DFT results

* O vacancy with 2 N in place of 2 O beside it near the interface of amorphous HfO₂ on amorphous In₃GaZn₂O₈, 0.5 Å deep in a-In₃GaZn₂O₈, measured from interface 1: TASK (remark: one site in one model; involves a charge at which two N have bonded as N2 or its anion; the defect moves or rebonds away from this site; the same calculation in HSE06 missed its lab check) ε(+6/+5) − E_VBM, a-In₃GaZn₂O₈ 1.05 eV